Simulation summary

Y2W2Ge2C (C2/m) by DFT (r2SCAN) → interband ε2 (3 eV) 14, interband ε2 (5 eV) 10